[MPB, on r2SCAN with the gap of HSE06] SrY2O4 [Pnma]: minimum waveguide pitch (two guides, λ = 450 nm) = 894 nm
[r2SCAN+rVV10] gallium sulfide Ga3S [R-3m, rhombohedral]: density ρ = 5.55 g/cm3, ΔE vs. competing phases = 209 meV/atom, cohesive energy = 3.22 eV per atom, DOS at the Fermi level = 0.28 per eV per atom
[Boltzmann equation in r2SCAN] β-Mg2SiO4: fraction of the phonon thermal conductivity carried by interband tunneling at 300 K (r2SCAN BTE) = 4.23 %, ratio of κ_L in the most conductive direction to that in the least conductive at 300 K (Boltzmann transport, r²SCAN) = 1.37, lowest directional κ_L at 300 K (r2SCAN) = 17.8 W/m·K, average phonon linewidth-to-frequency ratio at 300 K from the Boltzmann transport equation with r2SCAN = 0.79 %, directionally averaged lattice thermal conductivity κ_L at 300 K from the r2SCAN phonon BTE = 20.28 W/m·K [lab value: Mg2SiO4 (forsterite, Pnma): thermal conductivity = 5.12 W/(m K)]
[r2SCAN+U+rVV10] Li2MoBr6 [R-3]: magnetic moment = 0.22 Bohr magnetons per atom
[r²SCAN] AlSiCN [Pmn2_1, orthorhombic], temperature: 300: κ_L along c at 300 K (r2SCAN-BTE) = 234.25 W/m·K
[DD-r2SCANH with spin-orbit coupling] MgZn4O5 [P3m1]: calculated VBM–CBM gap = 3.75 eV [lab value: Zn0.8Mg0.2O (alloy, wurtzite, P63mc): optical gap = 3.75 eV (film, 300 K, nominal composition, Mg fraction 0.1725 by EDX, Tauc plot of absorption)]
[r²SCAN] Mg2HfZr2 intermetallic [I4/mmm, tetragonal]: calculated VBM–CBM gap = 0.00 eV
[r2SCAN, from the optical spectrum] CrTiVTe4 [Cm], wavelength: 633, thickness: 10: Drude plasma frequency = 0.96 eV
[optB86b-vdW] Ge2Se3 [P2_1/c, monoclinic]: calculated min. direct gap = 0.83 eV
[r²SCAN] Ca6TiO8 [Fm-3m], (311) surface: surface energy per unit area = 1.38 J m⁻²
[r²SCAN] silver scandium sulfide AgSc5S8 [F-43m, cubic]: bulk modulus = 76 GPa
[a calculation of effective masses (r2SCAN on HSE06's structure, without spin-orbit coupling)] gallium aluminum nitride GaAl2N3 [Cm, monoclinic]: electron effective mass for density of states calculations = 0.28 m₀, DOS effective mass m_d* for holes = 3.23 m₀, mean hole effective mass m_h* = 1.86 m₀, minimum energy separation to the next conduction band for states near the CBM = 1.72 eV, effective electron mass m_n* in the direction of lowest mass = 0.28 m₀, effective electron mass m_n* in the direction of largest mass = 0.29 m₀
[r²SCAN] half-Heusler DyNiBi: formation energy per atom = -0.77 eV per atom
[r²SCAN] FeSi4P4 [P1], (1-10) surface, no spin (remark: may be polar): surface energy per unit area = 1.35 J m⁻²
[G0W0 with spin-orbit coupling] Ta2As4O11 [P-1, triclinic]: calculated VBM–CBM gap = 5.17 eV
[r²SCAN] manganese aluminum silicide Mn6AlSi [P4/mmm, tetragonal]: magnetic moment = 0.38 Bohr magnetons per atom